Computed values

* Na1 O6 Sc1 Sn1 Ti1 in R3: RPA@r2SCAN formation energy referenced to the R3 phases of NaScTi2O6 and NaScSn2O6 -0.489 meV/atom